{"formula": "InAu4Pd", "case": "(100)-cut slab, about 9 Å thick (on the ordered crystal's own axes), with Ni for the outermost Au", "xc": "r2SCAN", "remark": "doubtful", "density of states within about 0.2 eV of the Fermi energy [states/eV per atom]": 0.778}
{"formula": "Na", "sg": "Im-3m", "case": "(111) surface, 14.5 Å film", "xc": "PBEsol", "remark": "doubtful", "density of states within about 0.2 eV of the Fermi energy [states/eV per atom]": 0.656}
{"formula": "Ag2Pd5Sc", "sg": "I4/mmm", "case": "(100) face, 4.0 Å film", "xc": "PBEsol", "density of states within about 0.2 eV of the Fermi energy [states/eV per atom]": 0.521}
{"formula": "ScGdSi", "sg": "I4/mmm", "case": "(100) face, 8.3 Å film", "xc": "PBEsol", "density of states within about 0.2 eV of the Fermi energy [states/eV per atom]": 1.293, "spin polarisation of the electronic states near the Fermi level [%]": 11.69, "maximum local spin moment [Bohr magnetons]": 7.242}
{"formula": "PdYMg", "case": "(001)-cut slab, about 13 Å thick (on the ordered crystal's own axes), with Lu for the outermost Y", "xc": "PBEsol", "density of states within about 0.2 eV of the Fermi energy [states/eV per atom]": 0.737}
{"formula": "Nb2TaGe2", "sg": "P4/mbm", "case": "(100) face, 10.2 Å film", "xc": "r2SCAN", "density of states within about 0.2 eV of the Fermi energy [states/eV per atom]": 0.513}
{"formula": "ZnPt2LaSi", "sg": "P4/nmm", "case": "(100) face, 6.3 Å film", "xc": "r2SCAN+SOC", "density of states within about 0.2 eV of the Fermi energy [states/eV per atom]": 0.474}
{"formula": "BiAu2Sr2", "case": "(110)-cut slab, about 14 Å thick (on the ordered crystal's own axes), with Ca for the outermost Sr", "xc": "PBEsol", "density of states within about 0.2 eV of the Fermi energy [states/eV per atom]": 0.303}
{"formula": "Nb4VSn2", "sg": "R-3m", "case": "(10-11) surface, 8.0 Å film", "xc": "PBEsol", "density of states within about 0.2 eV of the Fermi energy [states/eV per atom]": 0.953, "maximum local spin moment [Bohr magnetons]": 0.000}
{"formula": "Au3Pd2Ca2", "sg": "C2/m", "case": "(001) face, 6.4 Å film", "xc": "r2SCAN+SOC", "density of states within about 0.2 eV of the Fermi energy [states/eV per atom]": 0.414}
{"formula": "Ba2Ag3In6", "sg": "P-62m", "case": "(10-10) surface, 7.4 Å film", "xc": "HSE06", "remark": "doubtful", "density of states within about 0.2 eV of the Fermi energy [states/eV per atom]": 0.247}
{"formula": "Ir3Mn", "sg": "P-6m2", "case": "(11-20) face, 6.7 Å film", "xc": "r2SCAN", "remark": "doubtful", "density of states within about 0.2 eV of the Fermi energy [states/eV per atom]": 1.062, "spin polarisation of the electronic states near the Fermi level [%]": 16.30, "maximum local spin moment [Bohr magnetons]": 3.874}